Computed values

PET-OMAD-S+D3(BJ) (machine-learned potential) gives Zn2MgS2Se in #119 a G_VRH of 24.75 GPa, a Hill Young's modulus EH of 66.33 GPa, a C11 of 112.3 GPa, a C12 of 36.42 GPa, a C13 of 58.88 GPa and a C33 of 89.35 GPa.